According to r2SCAN+rVV10, a free-standing ZrO2 slab (parent phase: tetragonal P42/nmc, orientation: (100), cation layers: 8) (indexed on a 3.6 × 3.6 × 5.2 Å cell, at +1.5% biaxial strain, bare) (remark: not checked against measurements; it may have no barrier to the lower form; only metastable) has a surface excess stress parallel to the cell edge of length 5.28 Å (positive values indicate tension) of 1.25 N/m, a diagonal component of the surface stress tensor perpendicular to the 5.28 Å lattice vector (tension taken as positive) of 6.58 N/m and a magnitude of the surface stress fxy (x along the 5.28 Å cell edge) of 0.11 N/m.
At the HSE06 on r2SCAN geometries level, an O atom (bonded to 1 In and 2 Ga; 3.19 Å from the defect) at an O vacancy holding one H (charge -1; as H on metal; the missing O was bonded to 1 Ga and 2 Zn; nearest metals Ga at 1.8 Å, Zn at 2.0 Å, Zn at 2.7 Å, Ga at 3.0 Å and Ga at 3.3 Å) in a-InGaZnO4 model prepared by cooling at 3 K/ps (remark: such values missed their lab check; a learned potential made the glass; metals trap two of the electrons, and in HSE06 such forms are almost never as stable as charge +1; includes a lasting rearrangement of the glass) shows a ¹⁷O quadrupolar coupling constant C_Q of 5.92 MHz.
According to HSE06 on r2SCAN geometries, an O vacancy (charge +1; the missing O was bonded to 2 Ga and 1 Zn; nearest metals Ga at 1.5 Å, Ga at 1.6 Å, Zn at 3.0 Å, Zn at 3.1 Å and Zn at 3.5 Å) in amorphous mixed oxide of indium, gallium and zinc in the atomic proportions 1:3:6 (remark: not checked against measurements; a learned potential made the glass; this form is never the stable one in HSE06) has a standard deviation of the full EPR spectrum due to In, Ga and H hyperfine splittings of 68.7 mT, a second-moment width √M2 of the full In, Ga and H ESR hyperfine envelope omitting the nucleus with the largest share of M2 of 30.6 mT and a spin delocalization (participation ratio, fraction of the ~150-atom cell) of 0.049.
At the scalar-relativistic r2SCAN level, an isolated pair of neutral Mn and Rb atoms (lowest electronic state found, spin-unrestricted) shows a ⟨S**2⟩ at r = 2 Å of 6.20, a ⟨S**2⟩ at r = 2.2 Å of 6.28, a ⟨S**2⟩ at r = 2.4 Å of 6.37, a ⟨S**2⟩ at r = 2.6 Å of 6.47, a ⟨S**2⟩ at r = 2.8 Å of 6.55 and a ⟨S**2⟩ at r = 3 Å of 6.62.
At the scalar-relativistic PBE0 level, an isolated pair of neutral N and Al atoms (lowest electronic state found, head-on collision, by centre-of-mass energy) (remark: not checked against measurements) shows a distance of closest approach at 1000 eV of 0.2972 Å and a distance of closest approach at 3000 eV of 0.1675 Å.
At the rev-vdW-DF2 level, an adlayer of NH3 on Si-terminated C54-TiSi2(111) (1.36 nm² cell) (remark: not checked against measurements; the surface itself rearranges; a forced packing, past saturation) shows an average E_ads at 5.9 adsorbates/nm², negative for exothermic adsorption of -0.11 eV.
According to transition-state theory on HSE06-D3(BJ)//r2SCAN+rVV10, the reaction O-[C4H12NSi]* + AlMe3 → O-AlMe2* + [C4H12NSi]Me (AlMe3 = trimethylaluminium) at a full inhibitor layer of bis(dimethylamino)dimethylsilane (bound by SiMe2(NMe2)2 + H* → SiC4H12N* + C2H7N; 1.8 per nm²), less one molecule per cell, on amorphous Al2O3 with 7.2 OH per nm² (1.11 nm² cell, gas at 10 Pa) (remark: not checked against measurements; from a constrained structure, not a true saddle; one patch of a glass that a learned potential made; other bonds change too; the slab has a lower form; with estimated vibrations) has a log10(r_net / s⁻¹) per site at 150 °C, competing reactions neglected of -3.8, a log10(r_net / s⁻¹) per site at 250 °C, competing reactions neglected of -0.5 and a log10(r_net / s⁻¹) per site at 350 °C, competing reactions neglected of 1.0.
According to harmonic transition-state theory on rev-vdW-DF2, the reaction SiH2I* → SiH2* + I* on Si-terminated tetragonal MoSi2(112) (remark: this method missed its lab check on barriers) has a log10(kf/s⁻¹) at 200 °C of 8.5, a log10(kf/s⁻¹) at 300 °C of 9.2, a log10(kf/s⁻¹) at 400 °C of 9.6 and a log10(k_rev/s⁻¹) at 300 °C, per site at unit coverages of 5.0.
According to transition-state theory on optB88-vdW//r2SCAN+rVV10, the reaction Mo(cht)(CO)3 → Mo(cht)(CO)2* + CO* (Mo(cht)(CO)3 = tricarbonyl(cycloheptatriene)molybdenum) at a full inhibitor layer of aniline (bound by aniline → C6H6N* + ½ H2; 2.6 per nm²), less one molecule per cell, on clean Mo(110) (1.54 nm² cell, gas at 10 Pa) (remark: not checked against measurements; a spectator ligand has slipped on or left its metal; an unconfirmed saddle; with estimated vibrations) has an activation energy of the reaction from the adsorbed state, from the local Arrhenius slope at 250 °C of 1.20 eV, a log10(k/s⁻¹) from the adsorbed state at 250 °C of 1.6, a base-10 logarithm of the reverse rate coefficient in s⁻¹ at 250 °C of 12.5 and a lg(rf / s⁻¹) per site, reverse reaction excluded, T = 250 °C of 1.6.
At the optB88-vdW//rev-vdW-DF2 level, CH3NCH2 adsorbed on Si-terminated NiSi2(111) (remark: the same calculation in rev-vdW-DF2 missed its lab check) shows a ΔE_ads (negative for stable adsorption) of -1.41 eV and a ΔEf (vs. CH4(g), NH3(g), H2(g)) of 1.64 eV.
According to PBEsol on rescaled r2SCAN geometries, Mo3Al (Pm-3n, no. 223) (remark: not checked against measurements) has a bulk ballistic conductance per unit area along [010] at 300 K of 0.556 ×10¹⁵ S/m².
At the r2SCAN on r2SCAN+rVV10 geometries level, the 180° domain wall on (10-10) in wurtzite Al0.741Zn0.130Hf0.130N (the zigzag inversion boundary IDB*, one random arrangement of 216 sites) (remark: not checked against measurements) shows a DW energy of 178 mJ/m² and a mean barrier for sideways motion of the flat domain wall by one step of 366 mJ/m².
According to HSE06, O vacancy in amorphous Al2O3 stack with W(110) electrodes (3.7 Å from the electrode's outer plane at interface 1, in the amorphous Al2O3, at a site bonded to 3 Al, 8.8×10¹³ per cm²) (remark: one site in one model) has a d_min(Al–Al) across the vacancy of 2.65 Å.
According to r2SCAN with a full core hole, an O atom (neighbours In at 2.10 Å (which has 5 O), In at 2.12 Å (6 O), Zn at 2.13 Å (5 O), In at 2.14 Å (6 O)) in amorphous mixed oxide of indium, gallium and zinc in the atomic proportions 5:1:3 (defect-free, quenched sample 4, 1 eV broadening, energy scale calibrated to ZnO's measured peak) (remark: such values missed their lab check; a learned potential made the glass) has an O K-edge absorption onset at a cross section of 0.25 Mb of 531.58 eV, an absorption-weighted mean photon energy ⟨E⟩ at the O K edge from 528 to 548 eV of 538.25 eV, a photon energy of the 1st of 2 absorption maxima at the oxygen K edge of 533.9 eV and an E_peak (O K-edge XAS, 2nd of 2 peaks) of 539.9 eV.
At the vdW-DF2 level, ZnEt2 adsorbed on bare TiN(111), ending in Ti (coverage 0.68 per nm², reacted: split into ZnC2H5 (on Ti), C2H2 (on Ti) and 3 × H (on Ti), 1 Zn-C and 3 C-H bonds opened) (remark: the same calculation in r2SCAN+rVV10 missed its lab check; other products may be lower) shows a ΔE_ads, reactive, from the gas phase (exothermic < 0) of -5.64 eV.
According to DD-r2SCAN, a P_i center in zinc blende gallium monophosphide (F-43m, no. 216) (in its lowest form at each charge) (remark: not checked against measurements) has a lowest principal value of the force dipole tensor at defect charge q = -1, Fermi level at the top of the valence band (positive when it dilates the crystal) of 8.3 eV, a median eigenvalue of Pij for q = -1 and EF = Ev (positive = lattice expansion) of 11.5 eV and a most positive principal value of the elastic dipole tensor for charge state -1, Fermi level pinned at the VBM (positive for an expansive defect) of 18.7 eV.